Task: estimate the r²SCAN-D4/SMD//B3LYP-D4 result for the SiON wet-etch step in which OH⁻ cleaves the Si-N bond of the model cluster Si(OSiH3)(NH2)2-NHSiH3 in water (plus 3 explicit H2O, etchant conc. 1 M, proceeding associatively) (remark: this method missed its lab check; ωB97M-V's Si-N barriers are far below those from measured etch rates).
Answer: Δ‡G at 25 °C (greatest increase from the reactants or any preceding local minimum) 53.9 kJ mol⁻¹ and decadic logarithm of the Eyring–Polanyi rate per bond in s⁻¹ at 25 °C with etchant at 1 mol dm⁻³ 3.4

Task: estimate the ωB97M-V/SMD//B3LYP-D4 result for the first transition state in the aqueous cleavage of the In-O bond of In(OH)2(H2O)-OGa(OH)2(H2O) (a cluster model of an oxide of In, Ga, Zn or Sn, such as IGZO or ITO) by H3PO4 (3 further explicit waters, etchant at 1 mol/L, a path on which the metal first binds the new group; at this point: In-O forms).
Answer: In-O Wiberg bond order (bond to the leaving group) 0.36, IAO partial charge of the central In 1.62 e, leaving O atom charge (IAO) -0.85 e and Wiberg index for the partially formed In-O bond 0.07

Q: What does r²SCAN+rVV10//rev-vdW-DF2 give for MoO2Br2* → MoO2Br* + Br* on Mo(110) precovered with 23.2 B/nm² (1.12 nm² surface supercell) (remark: the same calculation in rev-vdW-DF2 missed its lab check on clean surfaces' barriers; it binds differently on the clean surface)?
A: The ΔE_TS relative to the clean surface (gas-phase reference for both) is 5.44 eV.

Q: What does DFT-PBEsol give for the band of the P-P stretch of PH2 bonded to P (mixed with the motion of the slab's own bonds; one mode per cell) at the reacting site after the step PH3(g) + H* → PH2* + H2(g) (at a surface P atom; with one H on each dimer) on H-covered In0.5Ga0.5P(001)-2×2 (1.3 nm² supercell) (remark: not checked against measurements; the product may have lower forms)?
A: The integrated IR absorption intensity per cell, polarised along the surface normal is 0.0 km/mol.

Q: What does rev-vdW-DF2//r²SCAN+rVV10 give for BMe3 adsorbed on amorphous HfO2 with 6.7 OH per nm² (coverage 0.84 per nm², intact) (remark: not checked against measurements; one small patch, and a learned potential made the glass)?
A: The electronic adsorption energy ΔE_ads, exothermic negative is -0.67 eV.

Q: What does r²SCAN+rVV10 give for a surface Cu atom (bonded to H and 9 Cu, and to Si of the adsorbate; 0.1 Å above the adsorbate-free surface's top heavy atom) beside intact adsorbed Si2H6 on clean (111) surface of copper (surface concentration Γ = 1.14 nm⁻²) (remark: partly dissociated, with a bond stretched by over 18%; at best metastable, as a reacted form is lower)?
A: The length of the Cu–H bond is 1.81 Å, the shortest Cu-Cu bond distance is 2.47 Å, the max. Cu-Cu bond distance is 2.66 Å and the surface–adsorbate Cu–Si bond length is 2.42 Å.

Q: What does ωB97M-V//r²SCAN+rVV10 give for EtOH adsorbed on bare GaN(10-10) (coverage 1.01 per nm², reacted: split into C2H5O (on Ga) and H (on N), 1 O-H bond opened) (remark: not checked against measurements; other products may be lower)?
A: The reactive adsorption energy E_ads vs. gas-phase adsorbate (more negative = stronger binding) is -2.59 eV.

Q: What does r²SCAN + a Boltzmann size-effect model give for magnesium metal [#139] (single-crystalline, (110) top surface, in-plane current with I ⟂ [1-11], specularity parameter p = 0 at all surfaces) (remark: not checked against measurements; in this method it relaxed into a higher symmetry; the lattice has imaginary phonons at 295 K in one or more functionals)?
A: The line resistivity at 295 K (5 nm CD, aspect ratio 1) is 19.0 μΩ-cm, the line resistivity at 295 K (10 nm CD, aspect ratio 1) is 11.2 μΩ-cm and the line resistivity at 295 K (20 nm CD, aspect ratio 1) is 7.18 μΩ-cm.

Task: estimate the B2GP-PLYP-D3(BJ)//ωB97X-D3(BJ) result for the gas-phase ion-pair formation e⁻ + EtCHO → CH2CH2CHO⁺ (much stretched) + H⁻ + e⁻ (parent molecule: propanal) (remark: not checked against measurements; DFT may falsely share the charge between the ion's pieces).
Answer: 0 K thermochemical threshold energy 11.79 eV

Task: estimate the transition-state theory on r²SCAN-D4//PBE0-D3(BJ) result for the gas-phase reaction SnH3(NEtMe) → SnH4 + MeN=CHMe (remark: not checked against measurements).
Answer: log10(k∞/s⁻¹) at 200 °C -12.6, log10(k∞/s⁻¹) at 300 °C -8.0 and log10(k∞/s⁻¹) at 400 °C -4.9

Q: What does transition-state theory on optB88-vdW//r²SCAN+rVV10 (no better than guessing on published processes) give for the initial uptake of (1-ethyl-1,4-cyclohexadiene)(ethylbenzene)ruthenium after the inhibitor 3-hexyne (100 Pa; a layer with a one-molecule gap in each cell wherever it stays) on bare Ru(0001) as against amorphous SiO2 with 4.1 × 10¹⁴ OH/cm² (10 Pa precursor partial pressure) (remark: r2SCAN+rVV10 missed its lab check on sticking probabilities; first steps on ideal surfaces, not a film's selectivity; one patch of a glass that a learned potential made; the reference surface relaxed to a lower form; the slab has a lower form; this approach missed its lab check on selectivity; uptake on Ru(0001) is rough; uptake on SiO2 is rough)?
A: The log10 of the relative uptake rate on Ru(0001) versus SiO2 at 150 °C is -51.0.

Q: What does rev-vdW-DF2 on r²SCAN+rVV10 geometries give for one Kr atom in Si28B6P4O75 model of BPSG with three B and two P for every 14 Si (at the bottleneck in one glass model, encircled by 5 Si, 1 B, 1 P and 7 O atoms, centred 2.05 Å from the closest atom of the undistorted host, tightest contact 2.66 Å from guest Kr to host O) (remark: not checked against measurements; the glass is a bond-switching model)?
A: The permeation energy barrier ΔE_perm (top of the easiest pathway through the glass, with the free gas as zero) is 1.59 eV and the diffusion barrier (highest point on the lowest-barrier path through the glass, relative to the lowest-energy site) is 1.71 eV.

Q: What does r²SCAN + defect scattering theory give for an Al-on-Ni antisite in Ni5Al3 [#65] (Ni on Wyckoff site 4h, axes chosen so that a < b) (remark: not checked against measurements)?
A: The average residual resistivity per at.% over crystal directions, dilute limit is 24.5 μΩ cm per at.%, the dilute-limit defect resistivity per at.% for current along a is 17.1 μΩ cm per at.%, the Δρ_0,b/c in the dilute limit is 36.7 μΩ cm per at.% and the Δρ_0,c per at.% in the dilute limit is 19.7 μΩ cm per at.%.

Q: What does PBEsol ΔSCF on r²SCAN+rVV10 geometries give for an Al atom (in C2H6AlO; bonded to O and C, and to 2 O of the surface) of the adsorbed product of the step O-AlEt2* + H2O → O-AlEt(OH)* + C2H6 (earlier: AlEt3 monomer binds at O-H and loses Et as C2H6) on hydroxylated α-cristobalite SiO2(101) (single silanols, 4.9 OH/nm²) (surface concentration Γ = 0.61 nm⁻²) (remark: its lab check passed, but had no case like this; its calibration, in a metal, may not carry over; the product may have lower forms)?
A: The Al 2p3/2 binding energy (referenced to the vacuum level of the adsorbate-free surface, calibrated to one measured line) is 79.38 eV.

Task: estimate the LAK + Boltzmann transport with a constant mean free path result for ScAg4 [I4/m] (r2SCAN structure) (remark: the same calculation in r2SCAN missed its lab check).
Answer: Hall carrier concentration n_H at 295 K (from the magnitude of the mean R_H) 2.20 ×10²² cm⁻³ and carrier Hall mobility normalised to a mean free path of 1 nm at 295 K 1.74 cm² V⁻¹ s⁻¹

Q: What does B2GP-PLYP-D3(BJ)//ωB97X-D3(BJ) give for gaseous MoCl3(NMe2) (name: trichloro(dimethylamido)molybdenum) (remark: the singlet is spin-contaminated, so the true gap is probably about twice this)?
A: The S–T gap E_singlet − E_triplet (without ZPVE) is 0.28 eV.

Task: estimate the r²SCAN+rVV10//rev-vdW-DF2 result for the reaction Al(iPr-amd)Cl2* → Al(iPr-amd)Cl* + Cl* on Al-terminated θ-CuAl2(001) (iPr-amd: N,N'-diisopropylacetamidinate) (remark: this method puts whole depositions too far uphill).
Answer: reaction energy with each species adsorbed separately 0.17 eV

Q: What does r²SCAN on r²SCAN+rVV10 geometries give for a surface Zn atom (bonded to 4 O; 3.5 Å below the adsorbate-free surface's top heavy atom; one of 2 alike) beside reacted AlEt3 (split into C4H10Al (on O) and C2H5 (on Ga)) on amorphous InGaZnO4 with 6.9 OH groups/nm² (surface concentration Γ = 0.86 nm⁻²) (remark: one small patch, and a learned potential made the glass; the surface is metastable, as it has a lower form; other products may be lower)?
A: The ground-state QTAIM charge of Zn is 1.31 e, the Bader charge of Zn with the core hole (hole charge included) is 1.91 e and the full span of initial-state Zn 2p3/2 XPS shifts within the set of like atoms (highest − lowest) is 0.33 eV.

Task: estimate the RPBE + defect scattering theory result for Pt on Ru's site in Ru [P63/mmc].
Answer: average residual resistivity per at.% over crystal directions, dilute limit 1.26 μΩ cm per at.%

Q: What does ωB97M-V/SMD//B3LYP-D4 give for rupture of the silicon–carbon bond of the low-k organosilicate model compound Si(OH)3-CH3 by the combined action of HF and H3O⁺ in an aqueous medium (1 M pre-complexed etchant, +3 explicit H2O, associative route) (remark: this method missed its lab check)?
A: The electronic energy change on forming the reactant complex from the isolated reactants is -45.3 kJ mol⁻¹, the ΔE_elec of TS1 (Si–F formation, 3 H transfers) vs. separated reactants is -4.9 kJ mol⁻¹, the electronic energy of the intermediate (IM, adduct) relative to the separated-reactant asymptote is -55.2 kJ mol⁻¹, the second-transition-state electronic energy ΔE measured from the isolated reactants (Si–C bond scission accompanied by 2 H transfers) is 89.8 kJ mol⁻¹ and the electronic energy of the product complex relative to the isolated reactants is -150.4 kJ mol⁻¹.

Task: estimate the rev-vdW-DF2 result for TiCl2 adsorbed on Al-terminated γ-TiAl(110) (remark: this method missed its lab check).
Answer: formation energy (reference species: Ti(s), HCl(g), H2(g)) -3.77 eV

Task: estimate the ωB97M-V//ωB97X-D3(BJ) result for the gas-phase dissociation InH2(OSiMe3)⁻ → InH(OSiMe3)⁻ + H (remark: not checked against measurements).
Answer: dissociation energy (T = 0 K) 1.79 eV

Q: What does PBE0-D3(BJ) give for the gas-phase reaction SiHMe(OEt)2 → Si(OEt)2 + CH4?
A: The magnitude of the imaginary frequency at the transition state is 1379 1/cm, the breaking Si-H bond length in the transition state is 1.495 Å, the breaking Si-C bond length in the transition state is 2.176 Å and the R_TS(C-H) for bond formation is 1.583 Å.

Q: What does scalar-relativistic MP2 give for an isolated Mo⁰–Mo⁰ atom pair (lowest state found, impact parameter b = 0, vs. E_cm) (remark: not checked against measurements; less sure, as one determinant describes the pair poorly)?
A: The distance of closest approach r_0 at E = 100 eV is 1.105 Å and the distance of closest approach r_0 at E = 300 eV is 0.901 Å.

Q: What does HSE06 on r²SCAN geometries give for a Ga atom (bonded to 4 O; 3.03 Å from the defect) at interstitial H (charge -1; as H on metal; nearest metals Ga at 1.5 Å, Ga at 2.5 Å, In at 2.5 Å, Ga at 3.0 Å and Ga at 3.2 Å) in amorphous InGaO_x (In/Ga = 1/5) (remark: such values missed their lab check; a learned potential made the glass; usually not the lowest form at this charge; includes a lasting rearrangement of the glass)?
A: The ⁷¹Ga quadrupolar coupling constant C_Q is 18.2 MHz.

Task: estimate the r²SCAN-D4/SMD//B3LYP-D4 with no outer waters and a literature proton hydration energy result for the aqueous equilibrium C4H16N3³⁺ ⇌ C4H15N3²⁺ + H⁺ (ligand, in any protonation state: diethylenetriamine) (remark: the same calculation in ωB97M-V/SMD missed its lab check; the method's mean absolute error on like measurements is 3.4 log units).
Answer: pK_a at 25 °C 1.9

Q: What does ωB97X-D3(BJ) give for gaseous SnOCl2⁺ (doublet, cation of: dichlorooxotin)?
A: The Sn partial atomic charge (Hirshfeld) is 0.97 e, the O partial atomic charge (Hirshfeld) is -0.09 e, the Hirshfeld partial charge on each chlorine atom is 0.06 e, the Hirshfeld spin population ρ_spin(Sn) is 0.03, the Hirshfeld spin population ρ_spin(O) is 0.97 and the unpaired spin population on each chlorine from Hirshfeld analysis is 0.00.

Q: What does PBEsol ΔSCF on r²SCAN+rVV10 geometries give for a surface Ir atom (bonded to 9 Ir, and to P of the adsorbate; 1.1 Å below the adsorbate-free surface's top heavy atom) beside intact adsorbed PH3 on p(2×2)-O/Ir(111) (0.25 ML, fcc hollow) (surface concentration Γ = 0.98 nm⁻²) (remark: its lab check passed, but had no case like this; at best metastable, as a reacted form is lower)?
A: The Ir 4f7/2 core-level binding energy relative to E_F (calibrated against one experimental peak) is 60.55 eV and the Ir 4f7/2 chemical shift referenced to the substrate's own Ir 4f7/2 line is -0.26 eV.

Q: What does r²SCAN+rVV10 give for HfCp2Cl2 adsorbed on bare TiN(100) (associative (non-dissociative) adsorption at 0.86 nm⁻²) (remark: this method missed its lab check; the program warned about an electronic state)?
A: The electronic adsorption energy ΔE_ads, exothermic negative is -1.25 eV.

Task: estimate the PBE0-D3(BJ)//ωB97X-D3(BJ) result for the gas-phase ion-pair formation e⁻ + GeF4(NHMe2) → GeF4⁻ + HNMe2⁺ + e⁻ (remark: not checked against measurements).
Answer: 0 K thermochemical threshold energy 7.50 eV

Q: What does PBEsol on HSE06 geometries give for the model's 23 Hf atoms bonded to seven O in the amorphous HfO2 in a stack of a-HfO2 on a-InGaZnO4 (remark: atoms' shifts narrowly missed their lab check; one small model of the interface; the frozen core made Hf's shifts 21% too large in test molecules)?
A: The mean initial-state Hf 4f binding energy shift relative to the average in the amorphous HfO2 interior is 0.03 eV, the lowest initial-state contribution to the hafnium 4f chemical shift from the mean peak position inside the amorphous HfO2 is -0.28 eV and the maximum initial-state Hf 4f XPS chemical shift, measured from the mean peak position inside the amorphous HfO2 is 0.35 eV.

Task: estimate the scalar-relativistic PBE0 result for an isolated neutral Sc–Sb atom pair (zero of energy at infinitely separated atoms, lowest electronic state obtained) (remark: not checked against measurements).
Answer: pair interaction energy at an interatomic distance of 0.6 Å 1037.4 eV, pair interaction energy at an interatomic distance of 0.7 Å 607.1 eV, pair interaction energy at an interatomic distance of 0.8 Å 379.3 eV, pair interaction energy at an interatomic distance of 0.9 Å 249.2 eV, pair interaction energy at an interatomic distance of 1 Å 168.2 eV and pair interaction energy at an interatomic distance of 1.1 Å 114.2 eV